Simulation summary

| Formula | Symmetry | Method | Surface energy [J m⁻²] |
|---|---|---|---|
| Zn4Ga5Al3O16(11-20) surface | #160 | r2SCAN | 1.99 |